Computed values

At the r2SCAN meta-GGA level, WRu5 (Amm2) shows a dNN(Ru–Ru) of 2.65 Å and a minimum tungsten–ruthenium bond distance d_min of 2.67 Å.